Simulation summary

| Crystal | Symmetry | Case | measured | Functional | Remark | Result |
|---|---|---|---|---|---|---|
| Zr2Nb3C2N3 | R3m | - | - | DFT (r2SCAN) | - | D(E) averaged from about 0.2 eV below to about 0.2 eV above EF 0.327 states/eV per atom |
| Al2AsSb | Pmm2 | - | - | DFT (PBEsol) | - | D(E) averaged from about 0.2 eV below to about 0.2 eV above EF 0.327 states/eV per atom; mean carrier speed at the Fermi energy 10.41 10⁵ m/s |
| WNbS2Se2 | P-6m2 | - | - | LDA (VWN) | - | D(E) averaged from about 0.2 eV below to about 0.2 eV above EF 0.483 states/eV per atom |
| TaNbC2 | R-3m | - | - | DFT (PBE) | - | D(E) averaged from about 0.2 eV below to about 0.2 eV above EF 0.341 states/eV per atom; mean carrier speed at the Fermi energy 7.362 10⁵ m/s; relative total energy (P-3m1 phase taken as zero) -3.02 meV atom⁻¹ |
| Pt2In3 | P-3m1 | - | - | DFT (PBE) | doubtful: the average over energy may be far from the value at the Fermi level itself, and can even change the other way | D(E) averaged from about 0.2 eV below to about 0.2 eV above EF 0.256 states/eV per atom |
| Sb2IrCoO6 | P4mm | - | - | rev-vdW-DF2 | - | D(E) averaged from about 0.2 eV below to about 0.2 eV above EF 0.503 states/eV per atom; spin polarization near EF -21.76 %; largest single-site spin moment (m_max) 0.966 μ_B |
| ZrVC2 | P4/mmm | lattice fixed to that of ZrTaC2 | - | DFT (r2SCAN) | - | D(E) averaged from about 0.2 eV below to about 0.2 eV above EF 0.530 states/eV per atom; mean carrier speed at the Fermi energy 3.780 10⁵ m/s |
| PdSi (palladium monosilicide) | F-43m | P = 12 GPa | - | DFT (PBE) | - | D(E) averaged from about 0.2 eV below to about 0.2 eV above EF 0.402 states/eV per atom; mean carrier speed at the Fermi energy 10.39 10⁵ m/s |
| NbMn | R-3m | - | - | DFT-LDA | - | D(E) averaged from about 0.2 eV below to about 0.2 eV above EF 0.953 states/eV per atom; mean carrier speed at the Fermi energy 4.709 10⁵ m/s |
| PtSeTe | - | two-dimensional crystal, biaxial strain ε∥ = -0.5% | - | PBE+SOC | - | D(E) averaged from about 0.2 eV below to about 0.2 eV above EF 0.343 states/eV per atom |
| Li2InPb | Fm-3m | - | - | DFT (PBEsol) | doubtful | D(E) averaged from about 0.2 eV below to about 0.2 eV above EF 0.358 states/eV per atom; mean carrier speed at the Fermi energy 10.85 10⁵ m/s |
| Sn2FeNbO6 | P4/mmm | P = 6 GPa | - | DFT (PBEsol) | - | D(E) averaged from about 0.2 eV below to about 0.2 eV above EF 0.332 states/eV per atom; spin polarization near EF -65.84 % |
| PtPd2NiSi4 | Pm | (001) biaxial strain, ε∥ = -2.4%, ε⊥ = 0 | - | DFT (PBE) | - | D(E) averaged from about 0.2 eV below to about 0.2 eV above EF 0.278 states/eV per atom; strain energy Es 19.93 meV atom⁻¹; average in-plane stress (tensile positive) -9.745 GPa |
| VS2 (vanadium disulfide) | P-3m1 | - | - | TPSS | - | D(E) averaged from about 0.2 eV below to about 0.2 eV above EF 0.694 states/eV per atom; mean carrier speed at the Fermi energy 3.373 10⁵ m/s |
| Ta2Mo2TiC5 | I4/mmm | - | - | DFT (PBEsol) | - | D(E) averaged from about 0.2 eV below to about 0.2 eV above EF 0.392 states/eV per atom |
| SrCaAl2O6 | P4/mmm | uniaxial strain ε = -1.5% along [001] | - | DFT (PBE) | - | D(E) averaged from about 0.2 eV below to about 0.2 eV above EF 0.642 states/eV per atom; strain energy Es 1.887 meV atom⁻¹; longitudinal stress in uniaxial tension (+) or compression (−) -3.638 GPa |
| ZrTiH2 | Pmmm | uniaxial strain ε = +3% along [010] | - | AM05 | - | D(E) averaged from about 0.2 eV below to about 0.2 eV above EF 0.591 states/eV per atom; mean carrier speed at the Fermi energy 2.813 10⁵ m/s; strain energy Es 4.182 meV atom⁻¹; longitudinal stress in uniaxial tension (+) or compression (−) 3.498 GPa |
| BaCaNb2O6 | P4/mmm | [001], [110] shear strain component = +1.8% | - | DFT (PBE) | - | D(E) averaged from about 0.2 eV below to about 0.2 eV above EF 0.241 states/eV per atom |
| LaPbPI2 | P-6m2 | - | - | rVV10 | - | D(E) averaged from about 0.2 eV below to about 0.2 eV above EF 0.234 states/eV per atom |
| Ge2Al2Te5 | P-3m1 | +2.4% (0001) biaxial strain | - | DFT-LDA | doubtful | D(E) averaged from about 0.2 eV below to about 0.2 eV above EF 0.140 states/eV per atom |
| MgAg2In | Fm-3m | - | - | DFT-LDA | - | D(E) averaged from about 0.2 eV below to about 0.2 eV above EF 0.203 states/eV per atom; mean carrier speed at the Fermi energy 14.37 10⁵ m/s |
| Cd2PbP2 | P-4m2 | lattice fixed to that of Mg2PbP2 | - | vdW-DF-cx | - | D(E) averaged from about 0.2 eV below to about 0.2 eV above EF 0.443 states/eV per atom |
| CoPt2Cu | Pmmm | - | - | DFT-LDA | - | D(E) averaged from about 0.2 eV below to about 0.2 eV above EF 0.974 states/eV per atom; mean carrier speed at the Fermi energy 3.185 10⁵ m/s; spin polarization near EF -58.49 %; largest single-site spin moment (m_max) 1.943 μ_B |
| Hf2Nb2TiC5 | I4mm | P = 4 GPa | - | DFT (PBE) | - | D(E) averaged from about 0.2 eV below to about 0.2 eV above EF 0.271 states/eV per atom |
| NbMoAs4 | Cm | +1.2% uniaxial strain along [010] | - | DFT (r2SCAN) | - | D(E) averaged from about 0.2 eV below to about 0.2 eV above EF 0.463 states/eV per atom; strain energy Es 1.145 meV atom⁻¹; longitudinal stress in uniaxial tension (+) or compression (−) 1.666 GPa |
| AuInH4 | Cmmm | - | - | PBE+D3(BJ) | - | D(E) averaged from about 0.2 eV below to about 0.2 eV above EF 0.076 states/eV per atom |
| TiTaGe2 | P4/mmm | - | - | WC | - | D(E) averaged from about 0.2 eV below to about 0.2 eV above EF 0.699 states/eV per atom; mean carrier speed at the Fermi energy 3.937 10⁵ m/s |
| L12 TiRh3 | - | - | - | DFT (PBEsol) | - | D(E) averaged from about 0.2 eV below to about 0.2 eV above EF 0.877 states/eV per atom; mean carrier speed at the Fermi energy 4.157 10⁵ m/s; polarization-averaged intraband plasma energy 6.130 eV; mean ρ0 × λ over crystal directions 6.897 10⁻¹⁶ Ω m² |
| VNbC2 | P4/mmm | - | - | DFT-LDA | - | D(E) averaged from about 0.2 eV below to about 0.2 eV above EF 0.501 states/eV per atom; mean carrier speed at the Fermi energy 5.187 10⁵ m/s |
| Fe (iron) | Im-3m | initial structure: Fmmm | shear modulus = 82 GPa (polycrystal, electrolytic), Young's modulus = 211 GPa (ferrite (bcc), 293 K, dynamic technique), C11 = 234 GPa (bcc, single crystal, 298 K) | DFT-LDA | - | D(E) averaged from about 0.2 eV below to about 0.2 eV above EF 1.047 states/eV per atom; mean carrier speed at the Fermi energy 4.198 10⁵ m/s; spin polarization near EF 30.97 %; VRH shear modulus G 115.7 GPa; Young's modulus (Voigt–Reuss–Hill average) 300.3 GPa; C11 351.8 GPa |
| Ti3HfCN3 | R3m | +1.5% (0001) biaxial strain | - | DFT (PBEsol) | - | D(E) averaged from about 0.2 eV below to about 0.2 eV above EF 0.353 states/eV per atom; strain energy Es 7.434 meV atom⁻¹; average in-plane stress (tensile positive) 7.764 GPa |
| PbSi3 | C2/m | - | - | SCAN | doubtful | D(E) averaged from about 0.2 eV below to about 0.2 eV above EF 0.032 states/eV per atom |